compound  space group  system  experiment  theory  remark  result
SrAl2As2  P63/mmc  -  -  r²SCAN  -  lattice constant a 4.036 Å; c 17.57 Å; D$_{calc}$ 3.905 g/cm^3; avg. NN distance r$_{NN}$ 2.658 Å
Ge$_{4}$SnSSe$_{4}$  No. 160  -  -  r²SCAN  -  lattice constant a 3.936 Å; c 54.09 Å; D$_{calc}$ 5.199 g/cm^3; avg. NN distance r$_{NN}$ 2.641 Å; shortest center-to-vertex distance in the Se coordination polyhedron 2.631 Å; first-shell Se bond distance (max.) 3.173 Å
In$_{4}$GaP$_{3}$Sb$_{2}$  No. 160  4 GPa  -  r²SCAN  -  lattice constant a 4.199 Å; c 52.16 Å; D$_{calc}$ 5.413 g/cm^3; avg. NN distance r$_{NN}$ 2.538 Å; shortest center-to-vertex distance in the Sb coordination polyhedron 2.596 Å; first-shell Sb bond distance (max.) 2.758 Å
RbCaSbCl$_{6}$  No. 149  -  -  HSE06  -  lattice constant a 7.093 Å; c 7.205 Å; D$_{calc}$ 2.433 g/cm^3; avg. NN distance r$_{NN}$ 2.752 Å
cinnabar (mercuric sulfide)  -  (0001) in-plane biaxial strain of +1%  unstrained HgS (α, cinnabar, P3121): a = 4.149, c = 9.495 Å  r2SCAN+D3(BJ)  doubtful: two programs disagree under rev-vdW-DF2  lattice constant a 4.226 Å
ScAlN$_{2}$  No. 115  (001) in-plane biaxial strain of +1%  -  r²SCAN  -  lattice constant a 3.294 Å; c 4.602 Å; D$_{calc}$ 3.324 g/cm^3; avg. NN distance r$_{NN}$ 1.975 Å; shortest center-to-vertex distance in the Sc coordination polyhedron 2.086 Å; first-shell Sc bond distance (max.) 2.086 Å
Na2MgCl4  Cmmm  -  -  r²SCAN  -  lattice constant a 8.029 Å; lattice parameter b 11.10 Å; c 3.778 Å; D$_{calc}$ 2.092 g/cm^3; avg. NN distance r$_{NN}$ 2.593 Å
CdSiP2  I-42d  -  a = 5.678 Å, density = 4 g/cm³ (chalcopyrite)  r²SCAN  -  lattice constant a 5.694 Å; c 10.48 Å; D$_{calc}$ 3.957 g/cm^3; avg. NN distance r$_{NN}$ 2.334 Å